{"formula": "Si(100)-(2×1), with one H on each dimer atom", "case": "Hf(NO3)4 adsorbed, 1.18 nm² cell", "xc": "r2SCAN+rVV10", "remark": "a lower, reacted state exists", "shortest distance from the molecule's Hf to the surface's H [Å]": 2.03}